Compound & Space group & System & Method & Remark & Result \\
\hline
alpha-Al2O3 & R-3c & Ge_Al–V_Al complex, charge -1, spin 1/2, about C1 symmetry, nucleus: Al with 6 O at 1.91 to 1.93 Å, part of the defect, 3.75 Å from the atom with the most spin & PBEsol on HSE06 geometries & the isotropic part lacks core polarization & isotropic ²⁷Al hyperfine coupling a -0.66 MHz; axial ²⁷Al hyperfine coupling b (A∥ = a + 2b) 0.27 MHz \\
fluorine-terminated silicon (110) with one Si-F bond per top-layer atom & - & etch step (*Si)(*SiF)SiF2 + HF(g) → (*SiF)SiF3 + *SiH (HF breaking the Si-Si back bond; once the site has reacted with 1 F2), computational cell spanning 1.25 nm² in the surface plane & HSE06-D3(BJ)//r²SCAN+rVV10 & r2SCAN+rVV10 missed its lab check on barriers & activation barrier (from the adsorbed state) 1.34 eV; transition-state energy (relative to the separated reactants) 1.12 eV; reverse barrier 2.96 eV \\
amorphous HfO2 with 6.7 OH per nm² & - & reaction O-H* + Hf(NEtMe)4 → O-Hf(NEtMe)3* + HNEtMe (Hf(NEtMe)4 = tetrakis(ethylmethylamido)hafnium) at a full inhibitor layer of bis(dimethylamino)dimethylsilane (bound by SiMe2(NMe2)2 + H* → SiC4H12N* + C2H7N; 1.7 per nm²), less one molecule per cell,, 1.19 nm² cell, gas at 10 Pa & transition-state theory on HSE06-D3(BJ)//r²SCAN+rVV10 & not checked against measurements; crowded by its periodic images; one patch of a glass that a learned potential made; other bonds change too; with estimated vibrations & log10 of the net rate per site in s⁻¹, ignoring competing reactions (150 °C) 4.1; log10 of the net rate per site in s⁻¹, ignoring competing reactions (250 °C) 4.1; log10 of the net rate per site in s⁻¹, ignoring competing reactions (350 °C) 4.0 \\
low-density a-InGaZnO4 (ρ = 5.24 g/cm³) & - & O atom (bonded to 2 Ga and 1 Zn at 1.81 to 2.05 Å), undefected host, quenched structure no. 3 & LAK on r²SCAN geometries & such values missed their lab check; a learned potential made the glass & quadrupole coupling C_Q of ¹⁷O 5.10 MHz \\
W (110), bare & - & reaction Hf(NMe2)4 → C8H23HfN4* + H* (by C-H scission; Hf(NMe2)4 = tetrakis(dimethylamido)hafnium) at a full inhibitor layer of acetylacetone (enol) (bound by Hacac → C5H7O2* + ½ H2; 2.7 per nm²), less one molecule per cell,, cell footprint 1.48 nm² & r²SCAN+rVV10 & - & Bader charge of the reacting W atom at the transition state 0.23 e; Bader charge of the reacting C atom at the transition state 0.32 e; Bader charge of the reacting H atom at the transition state -0.24 e \\
neutral N atom interacting with a neutral Ba atom in vacuum & - & lowest-energy state found, zero impact parameter, as a function of c.m. collision energy & scalar-relativistic Hartree-Fock & not checked against measurements & distance of closest approach (at 3 eV) 1.633 Å; distance of closest approach (at 10 eV) 1.388 Å; distance of closest approach (at 30 eV) 1.171 Å; distance of closest approach (at 100 eV) 0.926 Å; distance of closest approach (at 300 eV) 0.686 Å; distance of closest approach (at 1000 eV) 0.4615 Å \\
O dangling bond (backed by one Si) near the interface of SiO2 on Si(001) under 1.5% biaxial tension & - & 5.4 Å into the a-SiO2 from interface 1 & r2SCAN meta-GGA & one site in one model; shallow levels aren't counted & stable charge across the gap of Si -1 e \\
beta-Si3N4 & P6_3/m & Fe_i center, charge 0, spin 1, about S6 symmetry, nucleus: Si with 4 N at 1.73 to 1.74 Å, 3.46 Å from the atom with the most spin, mean of 6 alike & PBEsol on HSE06 geometries & the isotropic part lacks core polarization & isotropic ²⁹Si hyperfine coupling a 3.93 MHz; axial ²⁹Si hyperfine coupling b (A∥ = a + 2b) -0.46 MHz \\
gaseous GaMe2(iBu) & - & name: isobutyldimethylgallium & B2GP-PLYP-D3(BJ)//ωB97X-D3(BJ) & not checked against measurements & adiabatic ionization energy 7.99 eV \\
reaction HI* → H* + I* on Al/Ni-terminated NiAl(110) precovered with 4.3 I per nm² & - & 0.94 nm² of surface per periodic cell & rev-vdW-DF2 & this method missed its lab check on clean surfaces' barriers; any barrier to entering the layer is left out; the top lies below the separated reactants or products & energy of the transition state relative to the gas-phase reactant -0.29 eV \\
the gas-phase dissociative electron attachment e⁻ + Te(vinyl) → Te⁻ + C2H3 & - & - & CCSD(T)//ωB97X-D3(BJ) & not checked against measurements & thermochemical threshold energy at 0 K 0.72 eV \\
the gas-phase ion-pair formation e⁻ + BCl2(NH3) → BCl(NH3)⁺ + Cl⁻ + e⁻ & - & - & ωB97M-V//ωB97X-D3(BJ) & not checked against measurements & thermochemical threshold energy at 0 K 7.29 eV \\